gaseous Ge(MeCp)2 (name: bis(methylcyclopentadienyl)germanium) was studied in ωB97M-V//ωB97X-D3(BJ), where its change in the cation's energy on relaxing from the neutral's geometry (the cation is rearranged) equals -0.79 eV.
gaseous La(OAc)3 (name: tris(acetato)lanthanum) was studied in ωB97M-V//ωB97X-D3(BJ), where its change in the cation's energy on relaxing from the neutral's geometry (the cation is rearranged) equals -1.05 eV.
gaseous Cr(CO)4(CNMe) (name: tetracarbonyl(methyl isocyanide)chromium) was studied in ωB97M-V//ωB97X-D3(BJ) (remark: a ground state's spin is unsure), where its change in the cation's energy on relaxing from the neutral's geometry equals -0.45 eV.
Within ωB97M-V//ωB97X-D3(BJ), gaseous Sc(NMe2)2(OH) (name: bis(dimethylamido)(hydroxo)scandium) is found to have a change in the cation's energy on relaxing from the neutral's geometry of -0.56 eV.